DFT results

compound	system	functional	remark	result
Nb at the Σ19 (116) symmetric tilt grain boundary about [1-10] in bcc Mo	area per solute atom of 0.61 nm²	r2SCAN meta-GGA	only its sign was checked against measurements	Rice-Wang ΔW<sub>sep</sub> per solute, most favorable free-surface site on either side of the fracture (< 0 embrittling) 0.28 eV; solute-induced change in work of separation, with the solute at its most stable site on either fracture surface 0.07 J/m2
copper segregated at the Mo(001)∥TiN(001) coincidence interface	one impurity atom per 0.79 nm², near-coincidence match of 8:9 surface cells, in-plane rotation 45°, misfit accommodated by straining TiN -0.7% and -0.7%	RPBE	the same calculation in r2SCAN missed its lab check; an idealized interface, with no sites tried inside the TiN	ΔW<sub>sep</sub> per solute atom (Rice-Wang), solute on the TiN fracture surface, negative for embrittlement 2.86 eV
F at the Cu Σ3 (112)[1-10] symmetric tilt GB (fcc)	area per solute atom of 0.63 nm²	DFT (PBEsol)	only its sign in r2SCAN was checked against measurements	ΔW<sub>sep</sub> per solute atom (Rice-Wang), as-cleaved solute site, negative for embrittlement -1.79 eV
interstitial C at the coincidence interface of C54 TiSi2(001) with two sheets of graphene	one solute atom per 0.59 nm², matched at 1:4 surface cells, rotated by 0.1°, graphene strained by -2.8% and -3.4%, with a the shortest axis and c the longest	rev-vdW-DF2	the same calculation in r2SCAN missed its lab check; an idealized interface, with no sites tried inside the graphene	ΔW<sub>sep</sub> per solute atom (Rice-Wang), solute on the TiSi<sub>2</sub> fracture surface, negative for embrittlement -0.30 eV
interstitial F atom at the 3C-SiC(111)/tetragonal MoSi<sub>2</sub>(110) coincidence interface with Si termination on the SiC side	one impurity atom per 0.71 nm², near-coincidence match of 4:9 surface cells, in-plane rotation 0.1°, misfit accommodated by straining SiC -2% and -2.3%	RPBE	the same calculation in r2SCAN missed its lab check; an idealized interface, with no sites tried inside the SiC	ΔW<sub>sep</sub> per solute atom (Rice-Wang), solute on the MoSi<sub>2</sub> fracture surface, negative for embrittlement -1.93 eV
S substituting for Ni at the Σ9 (221)[1-10] symmetric tilt grain boundary in CsCl-type NiAl	area per solute atom of 0.74 nm²	r2SCAN meta-GGA	not checked against measurements; the cut leaves faces that lie above the crystal's plain ones	ΔW<sub>sep</sub> per solute atom (Rice-Wang), as-cleaved solute site, negative for embrittlement -3.41 eV; ΔW<sub>sep</sub> (solute at its as-cleaved surface site) -0.74 J/m2; E<sub>seg</sub>^FS (substitutional in bulk NiAl → as-cleaved surface site, negative = bound) -4.69 eV
Al at the coincidence interface of Mo(110) with Ta-terminated WC-type TaN(0001)	one solute atom per 1.05 nm², matched at 15:14 surface cells, rotated by 0.4°, TaN strained by 1.4% and -0.7%	r2SCAN meta-GGA	this method missed its lab check; an idealized interface, with no sites tried inside the TaN; the host has moments that may be an artifact	Rice-Wang change in cleavage work per impurity atom (negative when embrittling), impurity left on the Mo side of the cleaved interface -0.62 eV; W<sub>sep</sub>(segregated) − W<sub>sep</sub>(clean), solute on the Mo free surface -0.09 J/m2
S substituting for Co at the coincidence interface of Si-terminated CoSi2(111) with N-terminated WC-type TaN(0001)	one solute atom per 0.86 nm², matched at 7:12 surface cells, rotated by 10.9°, TaN strained by -2.2% and -2.2%	r2SCAN meta-GGA	this method missed its lab check; an idealized interface, with no sites tried inside the TaN; a lower structure may exist; the clean interface may be only metastable; the conductor would break within itself first; the fracture surfaces are metastable	ΔW<sub>sep</sub> per solute atom (Rice-Wang), solute on the CoSi<sub>2</sub> fracture surface, negative for embrittlement -1.19 eV; ΔW<sub>sep</sub>/A, solute on the CoSi<sub>2</sub> fracture surface -0.22 J/m2
B at the fcc Ir Σ7 (321)[-111] symmetric tilt GB	area per solute atom of 0.83 nm²	RPBE	only its sign in r2SCAN was checked against measurements	Rice-Wang ΔW<sub>sep</sub> per solute, most favorable free-surface site on either side of the fracture (< 0 embrittling) -0.11 eV
Ru substituting for Si at the (011) twin boundary in C54 TiSi2	one solute atom per 1.13 nm², with a the shortest axis and c the longest	r2SCAN meta-GGA	not checked against measurements; the fracture surfaces are metastable	Rice-Wang ΔW<sub>sep</sub> per solute, most favorable free-surface site on either side of the fracture (< 0 embrittling) -0.75 eV; solute-induced change in work of separation, with the solute at its most stable site on either fracture surface -0.11 J/m2; surface segregation energy from a substitutional site in bulk TiSi<sub>2</sub>, solute at its most stable site on either fracture surface (negative if bound) -1.37 eV
Ti at the Σ7 (0001) twist grain boundary in hcp Ru	area per solute atom of 1.33 nm²	DFT (PBEsol)	only its sign in r2SCAN was checked against measurements	Rice-Wang ΔW<sub>sep</sub> per solute, most favorable free-surface site on either side of the fracture (< 0 embrittling) -0.18 eV
S substituting for Si at the coincidence interface of tetragonal MoSi<sub>2</sub>(110) with Ta-terminated WC-type TaN(0001)	one impurity atom per 0.71 nm², near-coincidence match of 4:9 surface cells, in-plane rotation 0.1°, misfit accommodated by straining TaN 2.8% and 2.5%	RPBE	the same calculation in r2SCAN missed its lab check; an idealized interface, with no sites tried inside the TaN; the conductor would break within itself first	ΔW<sub>sep</sub> per solute atom (Rice-Wang), solute on the TaN fracture surface, negative for embrittlement -3.61 eV
Cu at the Mo/SiO<sub>2</sub> coincidence phase boundary, (110) plane of Mo against the O-terminated (0001) plane of α-quartz SiO<sub>2</sub>	one impurity atom per 1.19 nm², near-coincidence match of 17:6 surface cells, in-plane rotation 4.7°, misfit accommodated by straining SiO<sub>2</sub> -0.9% and -4.3%	RPBE	the same calculation in r2SCAN missed its lab check; an idealized interface, with no sites tried inside the SiO2; the partner has distorted; the conductor would break within itself first; the fracture surfaces are metastable; the bare oxygen-rich face may have a lower form	Rice-Wang change in cleavage work per impurity atom (negative when embrittling), impurity left on the Mo side of the cleaved interface -1.11 eV
oxygen interstitial impurity at the (101) twin interface in MnP-type NiSi	area per solute atom of 1.01 nm²	RPBE	not checked against measurements; the fracture surfaces are metastable	ΔW<sub>sep</sub> per solute atom (Rice-Wang), as-cleaved solute site, negative for embrittlement -1.65 eV
substitutional Mn on the Al site at the Σ5 (210)[001] symmetric tilt grain boundary in L1₂-ordered Al<sub>3</sub>Sc	area per solute atom of 1.12 nm²	RPBE	not checked against measurements	Rice-Wang ΔW<sub>sep</sub> per solute, most favorable free-surface site on either side of the fracture (< 0 embrittling) 0.60 eV
S on a Si site at the Σ5 (310)[001] symmetric tilt grain boundary of CaF2-type NiSi<sub>2</sub>	area per solute atom of 0.92 nm²	DFT (PBEsol)	not checked against measurements; the fracture surfaces are metastable; the cut leaves faces that lie above the crystal's plain ones	Rice-Wang ΔW<sub>sep</sub> per solute, most favorable free-surface site on either side of the fracture (< 0 embrittling) -1.53 eV
substitutional P on Cu sites at the (112)[1-10] symmetric tilt grain boundary of θ-phase CuAl<sub>2</sub>	area per solute atom of 0.83 nm²	r2SCAN meta-GGA	not checked against measurements; the fracture surfaces are metastable	ΔW<sub>sep</sub> per solute atom (Rice-Wang), as-cleaved solute site, negative for embrittlement -1.15 eV; ΔW<sub>sep</sub> (solute at its as-cleaved surface site) -0.22 J/m2; E<sub>seg</sub>^FS (substitutional in bulk CuAl<sub>2</sub> → as-cleaved surface site, negative = bound) -1.30 eV
S_Mo substitutional defect at the (103) symmetric [010]-tilt grain boundary in C11b MoSi<sub>2</sub>	area per solute atom of 0.99 nm²	RPBE	not checked against measurements	ΔW<sub>sep</sub> per solute atom (Rice-Wang), as-cleaved solute site, negative for embrittlement -4.74 eV
Cl substituting for Co at the coincidence interface of B20 CoSi(001) with Ti-terminated TiN(111)	one solute atom per 1.15 nm², matched at 6:15 surface cells, rotated by 0°, TiN strained by 1.5% and -2.4%	DFT (PBEsol)	the same calculation in r2SCAN missed its lab check; an idealized interface, with no sites tried inside the TiN; the interface was relaxed in a higher electronic state; the conductor would break within itself first	ΔW<sub>sep</sub> per solute atom (Rice-Wang), solute on the TiN fracture surface, negative for embrittlement -5.27 eV
F interstitial located at the Sigma 5 (310)[001] symmetric tilt boundary in fluorite CoSi<sub>2</sub>	area per solute atom of 0.89 nm²	r2SCAN meta-GGA	not checked against measurements; the fracture surfaces are metastable; the host has moments that may be an artifact	ΔW<sub>sep</sub> per solute atom (Rice-Wang), as-cleaved solute site, negative for embrittlement -2.24 eV; ΔW<sub>sep</sub> (solute at its as-cleaved surface site) -0.40 J/m2; segregation energy to the free surface from an interstitial site in bulk CoSi<sub>2</sub>, solute left where cleavage leaves it (negative if bound) -4.93 eV
N at the coincidence boundary between Rh (111) and Ti (0001)	1 solute per 1.00 nm², 16:13 surface unit cell match, twist angle 13.9°, Ti strain 1.6% and 1.6%	DFT (PBEsol)	the same calculation in r2SCAN missed its lab check; an idealized interface, with no sites tried inside the Ti; a lower, rearranged form isn't counted; the conductor would break within itself first	Rice-Wang change in cleavage work per impurity atom (negative when embrittling), impurity left on the Ti side of the cleaved interface -1.26 eV
Al(Mg) Σ11 (113)/[1-10] symmetric tilt grain boundary, fcc Al host with Mg at the boundary	area per solute atom of 0.93 nm²	DFT (PBEsol)	only its sign in r2SCAN was checked against measurements	Rice-Wang ΔW<sub>sep</sub> per solute, most favorable free-surface site on either side of the fracture (< 0 embrittling) -0.24 eV
interstitial B at the metastable form of the coincidence interface of tetragonal MoSi2(110) with O-terminated α-quartz SiO2(0001)	one impurity atom per 1.59 nm², near-coincidence match of 9:7 surface cells, in-plane rotation 19°, misfit accommodated by straining SiO<sub>2</sub> 4.4% and 4%	DFT (PBEsol)	the same calculation in r2SCAN missed its lab check; an idealized interface, with no sites tried inside the SiO2; the partner has distorted; the clean interface may be only metastable; the conductor would break within itself first; the fracture surfaces are metastable; the bare oxygen-rich face may have a lower form	ΔW<sub>sep</sub> per solute atom (Rice-Wang), solute on the MoSi<sub>2</sub> fracture surface, negative for embrittlement -0.25 eV
P substituting for Al at the coincidence interface of Al3Sc(111) with two sheets of graphene	one solute atom in 0.87 nm², cells matched 3:16 at the surfaces, in-plane twist 30°, graphene strains 1.8% and 1.8%	r²SCAN+rVV10	the same calculation in r2SCAN missed its lab check; an idealized interface, with no sites tried inside the graphene	ΔW<sub>sep</sub> per solute atom (Rice-Wang), solute on the Al<sub>3</sub>Sc fracture surface, negative for embrittlement 0.02 eV; ΔW<sub>sep</sub>/A, solute on the Al<sub>3</sub>Sc fracture surface 0.00 J/m2
S substituting for Al at the Σ3 (111)[1-10] symmetric tilt grain boundary in RuAl with the CsCl structure	area per solute atom of 0.62 nm²	DFT (PBEsol)	not checked against measurements; the fracture surfaces are metastable	ΔW<sub>sep</sub> per solute atom (Rice-Wang), as-cleaved solute site, negative for embrittlement -1.56 eV
Cl at the Rh Σ3 (112)[1-10] symmetric tilt GB (fcc)	area per solute atom of 0.71 nm²	DFT (PBEsol)	only its sign in r2SCAN was checked against measurements	ΔW<sub>sep</sub> per solute atom (Rice-Wang), as-cleaved solute site, negative for embrittlement -2.30 eV
interfacial Cu in the Rh(111)/Ta-TaN(0001) coincidence interface (Ta-terminated TaN, WC structure type)	one impurity atom per 1.00 nm², near-coincidence match of 16:13 surface cells, in-plane rotation 13.9°, misfit accommodated by straining TaN 1.5% and 1.5%	RPBE	the same calculation in r2SCAN missed its lab check; an idealized interface, with no sites tried inside the TaN; the conductor would break within itself first	Rice-Wang change in cleavage work per impurity atom (negative when embrittling), impurity left on the Rh side of the cleaved interface -0.23 eV
interstitial O at the coincidence interface of tetragonal MoSi2(110) with two sheets of graphene	one solute atom in 0.71 nm², cells matched 4:13 at the surfaces, in-plane twist 13.9°, graphene strains 2.1% and 1.8%	RPBE+D4	the same calculation in r2SCAN missed its lab check; an idealized interface, with no sites tried inside the graphene	ΔW<sub>sep</sub> per solute atom (Rice-Wang), solute on the MoSi<sub>2</sub> fracture surface, negative for embrittlement -0.48 eV
thorium at the coincidence-lattice interface of iridium (111) with the nitrogen-terminated (111) face of TiN	one impurity atom per 1.02 nm², near-coincidence match of 16:13 surface cells, in-plane rotation 13.9°, misfit accommodated by straining TiN 0.8% and 0.8%	RPBE	the same calculation in r2SCAN missed its lab check; an idealized interface, with no sites tried inside the TiN	ΔW<sub>sep</sub> per solute atom (Rice-Wang), solute on the TiN fracture surface, negative for embrittlement -0.19 eV
O_i at the Σ5 (310)[001] STGB of CsCl-type RhAl	area per solute atom of 0.84 nm²	DFT (PBEsol)	not checked against measurements	Rice-Wang ΔW<sub>sep</sub> per solute, most favorable free-surface site on either side of the fracture (< 0 embrittling) -0.95 eV
Mn at the coincidence interface of Ru(0001) with Si-terminated 3C-SiC(111)	one solute atom per 0.76 nm², matched at 4:3 surface cells, rotated by 30°, SiC strained by 1.4% and 1.4%	DFT (PBEsol)	the same calculation in r2SCAN missed its lab check; an idealized interface, with no sites tried inside the SiC	Rice-Wang change in cleavage work per impurity atom (negative when embrittling), impurity left on the Ru side of the cleaved interface -0.01 eV
Ta at the coincidence interface of Ru(0001) with N-terminated TiN(111)	one solute atom per 1.01 nm², matched at 16:13 surface cells, rotated by 13.9°, TiN strained by 0.3% and 0.3%	r2SCAN meta-GGA	this method missed its lab check; an idealized interface, with no sites tried inside the TiN	ΔW<sub>sep</sub> per solute atom (Rice-Wang), solute on the TiN fracture surface, negative for embrittlement 0.35 eV; ΔW<sub>sep</sub>/A, solute on the TiN fracture surface 0.06 J/m2